Formula; System; Functional; r_min(Ni–P), charge state q = 0 [angstrom]; Ni off-site displacement, q = 0 [angstrom]; r_min(Ni–P), charge state q = -1 [angstrom]; Ni off-site displacement, q = -1 [angstrom]
cubic AlP; substitutional nickel on the aluminum site (Ni_{Al}); HSE06; 2.30; 0.05; 2.31; 0.12